According to PET-MAD-S 1.6 (machine-learned potential), Ga2Zr5C3 [R-3m] has a volume of 16.2 Å³ per atom. At the optB88-vdW level, RuOCl2 [Immm] (at 4 GPa) shows a density of states within about 0.2 eV of the Fermi level of 0.259 states/eV per atom and a mean Fermi velocity of 6.866 10⁵ m/s. According to LAK, Ti2TaC2 [P63/mmc] has a density of states within about 0.2 eV of the Fermi level of 0.611 states/eV per atom. At the r2SCANh level, Bi2Au2NaRb3 [Pm] shows a calculated band gap of 1.29 eV.